{"compound": "V2Be", "space_group": "I4/mcm", "method": "r²SCAN", "largest local moment [μB]": 0.90, "magnetisation μ_0M [T]": 0.00, "absolute DOS spin polarization at E_F [%]": 0.00, "FM stabilisation energy against the most favourable competing order [meV per magnetic atom]": -38.6}
{"compound": "CaPbO3", "space_group": "Pnma", "method": "r²SCAN", "G-modulus [GPa]": 58, "modulus of elasticity [GPa]": 151}
{"compound": "P2/c Lu2WO6(001)/R3c BiAlO3(11-20) heterointerface", "method": "r2SCAN+rVV10 with HSE06 band edges", "valence band offset E_v(Lu2WO6) − E_v(BiAlO3) [eV]": -0.556, "conduction band offset E_c(Lu2WO6) − E_c(BiAlO3) [eV]": 0.506}
{"compound": "LaYScAlO6", "space_group": "P-1", "method": "r²SCAN", "computed electronic band gap [eV]": 4.93}
{"compound": "MnFe", "space_group": "Pmma", "method": "r²SCAN", "V/N [Å3/atom]": 13.4}
{"compound": "GaPSb (Sb content 81.25%)/InAlP (In content 25%) interface, strained to In0.269Ga0.731As (110)", "method": "HSE06 with spin–orbit coupling", "conduction band offset E_c(In0.25Al0.75P) − E_c(GaP0.1875Sb0.8125) [eV]": -0.0580, "valence band offset E_v(GaP0.1875Sb0.8125) − E_v(In0.25Al0.75P) [eV]": 1.50, "computed band gap E_g of GaP0.1875Sb0.8125 [eV]": 0.529, "computed band gap E_g of In0.25Al0.75P [eV]": 1.98}
{"compound": "Pm-3m CsBr(110) deposited on R-3m RbLuSe2(10-14)", "method": "r2SCAN+rVV10", "work of separation [J m-2]": 0.357, "shortest interfacial contact distance [angstrom]": 3.04, "interfacial dipole energy [eV]": -0.538}
{"compound": "Pm-3m KZnF3(100) deposited on P4/nmm BaHfN2(001)", "method": "r2SCAN+rVV10", "work of separation [J m-2]": 2.69, "shortest interfacial contact distance [angstrom]": 1.97, "interfacial dipole energy [eV]": 2.52}
{"compound": "In0.5Ga0.5As/In0.25Al0.75As0.875Sb0.125 on In0.375Ga0.625As(001)", "method": "HSE06 with spin–orbit coupling", "conduction band offset E_c(In0.25Al0.75As0.875Sb0.125) − E_c(In0.5Ga0.5As) [eV]": 0.780, "valence band offset E_v(In0.5Ga0.5As) − E_v(In0.25Al0.75As0.875Sb0.125) [eV]": 0.253, "computed band gap E_g of In0.5Ga0.5As [eV]": 0.708, "computed band gap E_g of In0.25Al0.75As0.875Sb0.125 [eV]": 1.74}
{"compound": "Fm-3m NaF(100) deposited on P6_3/mmc LiO(0001)", "method": "r2SCAN+rVV10", "work of separation [J m-2]": 0.778, "shortest interfacial contact distance [angstrom]": 1.78, "interfacial dipole energy [eV]": 0.854}
{"compound": "Fm-3m RbF(100)/I-42m Cu2ZnGeSe4(001) heterointerface", "method": "r2SCAN+rVV10 with HSE06 band edges", "valence band offset E_v(RbF) − E_v(Cu2ZnGeSe4) [eV]": -4.17, "conduction band offset E_c(RbF) − E_c(Cu2ZnGeSe4) [eV]": 2.78}
{"compound": "P-3m1 Ta2C(01-11) deposited on I-42d MgGeAs2(100)", "method": "r2SCAN+rVV10", "shortest interfacial contact distance [angstrom]": 2.15, "interfacial dipole energy [eV]": 0.310}
{"compound": "Fm-3m YB12(110) deposited on Fd-3m La2Zr2O7(110)", "method": "r2SCAN+rVV10", "remark": "this method failed a lab check: work of separation", "work of separation [J m-2]": 1.66}
{"compound": "monolayer PtTe2 contacted by NbSe2", "method": "r2SCAN+rVV10 with HSE06 band edges", "remark": "this method failed a lab check: a barrier's change between two contacts, against spectra", "Schottky barrier height for electrons [eV]": 0.972, "Schottky barrier height for holes [eV]": -0.321}
{"compound": "Pbca PdS2(001)/C222_1 BaNb2O6(021) heterointerface", "method": "r2SCAN+rVV10 with HSE06 band edges", "valence band offset E_v(PdS2) − E_v(BaNb2O6) [eV]": 2.07, "conduction band offset E_c(PdS2) − E_c(BaNb2O6) [eV]": -1.36}
{"compound": "P2_1/c ZrO2(110)/C2/m Sc2Si2O7(110) heterointerface", "method": "r2SCAN+rVV10 with HSE06 band edges", "valence band offset E_v(ZrO2) − E_v(Sc2Si2O7) [eV]": 0.501, "conduction band offset E_c(ZrO2) − E_c(Sc2Si2O7) [eV]": -0.684}
{"compound": "TiN on BP(001)", "method": "r2SCAN with HSE06 band edges", "remark": "this method failed a lab check: a barrier's change between two contacts on one III–V crystal; this method failed a lab check: a barrier's change between two nitrides or other such compounds on Si or Ge", "Schottky barrier height for electrons [eV]": 1.04, "Schottky barrier height for holes [eV]": 0.904}
{"compound": "Si0.03125Ge0.96875/ZnSe on In0.125Ga0.875As(110)", "method": "HSE06 with spin–orbit coupling", "valence band offset E_v(Si0.03125Ge0.96875) − E_v(ZnSe) [eV]": 1.56, "computed band gap E_g of Si0.03125Ge0.96875 [eV]": 0.546, "computed band gap E_g of ZnSe [eV]": 2.22}
{"compound": "P6_3/mmc AgAlO2(10-10) deposited on I-42d AgAlTe2(110)", "method": "r2SCAN+rVV10", "work of separation [J m-2]": 0.769, "shortest interfacial contact distance [angstrom]": 1.76, "interfacial dipole energy [eV]": -0.667}
{"compound": "Fe11Co7Al2", "space_group": "P4/mmm", "method": "r²SCAN", "G-modulus [GPa]": 105, "modulus of elasticity [GPa]": 267}
{"compound": "Pm-3m HoRh(110) on F-43m GaSb(110)", "method": "r2SCAN+rVV10 with HSE06 band edges", "remark": "this method failed a lab check: a barrier's change between two metals on one substrate; 4f levels left out", "Schottky barrier height for electrons [eV]": 0.383, "Schottky barrier height for holes [eV]": 0.231}
{"compound": "R-3 CaPdF6(01-12) on R-3 CaPtF6(01-12)", "method": "r2SCAN+rVV10 with HSE06 band edges", "valence band offset E_v(CaPdF6) − E_v(CaPtF6) [eV]": -1.16, "conduction band offset E_c(CaPdF6) − E_c(CaPtF6) [eV]": -1.37}
{"compound": "I-42d CuAlTe2(110) on F-43m CdS(110)", "method": "r2SCAN+rVV10", "work of separation [J m-2]": 1.14, "shortest interfacial contact distance [angstrom]": 2.25, "interfacial dipole energy [eV]": 0.0588}
{"compound": "C49-TiSi2/AlGaAs2(001) interface", "method": "r2SCAN with HSE06 band edges", "remark": "this method failed a lab check: a barrier's change between two contacts on one III–V crystal; this method failed a lab check: a barrier's change between two nitrides or other such compounds on Si or Ge", "Schottky barrier height for electrons [eV]": 1.09, "Schottky barrier height for holes [eV]": 0.651}
{"compound": "Pm-3m HoRh(110) on F-43m ZnS(110)", "method": "r2SCAN+rVV10", "shortest interfacial contact distance [angstrom]": 2.39, "interfacial dipole energy [eV]": -0.756}
{"compound": "Fm-3m PbF2(111)/P-3m1 HfS2(0001) heterointerface", "method": "r2SCAN+rVV10 with HSE06 band edges", "valence band offset E_v(PbF2) − E_v(HfS2) [eV]": -0.446, "conduction band offset E_c(PbF2) − E_c(HfS2) [eV]": 3.14}
{"compound": "R-3m Pt3Te4(0001) deposited on F-43m ZnSe(111)A", "method": "r2SCAN+rVV10", "shortest interfacial contact distance [angstrom]": 2.84, "interfacial dipole energy [eV]": -0.278}
{"compound": "Cmm2 V2MoO8(010)/R-3c Al2O3(0001) heterointerface", "method": "r2SCAN+rVV10 with HSE06 band edges", "valence band offset E_v(V2MoO8) − E_v(Al2O3) [eV]": -0.739, "conduction band offset E_c(V2MoO8) − E_c(Al2O3) [eV]": -6.99}
{"compound": "CuBeAlSi2S7", "space_group": "P3_1", "system": "(10-10) slab", "method": "r²SCAN", "remark": "may be polar", "γ_surf [J m-2]": 0.45}
{"compound": "F-43m BP(110)/R-3c LaAlO3(10-14) heterointerface", "method": "r2SCAN+rVV10 with HSE06 band edges", "valence band offset E_v(BP) − E_v(LaAlO3) [eV]": 3.50, "conduction band offset E_c(BP) − E_c(LaAlO3) [eV]": 0.203}
{"compound": "Fm-3m NaI(100) deposited on Pbam Ca2SnO4(101)", "method": "r2SCAN+rVV10", "work of separation [J m-2]": 0.503, "shortest interfacial contact distance [angstrom]": 2.22, "interfacial dipole energy [eV]": 0.744}
{"compound": "HoNi4Al", "space_group": "Cmmm", "method": "r²SCAN", "remark": "4f moments left out", "total magnetic moment per atom [μB per atom]": 0.00}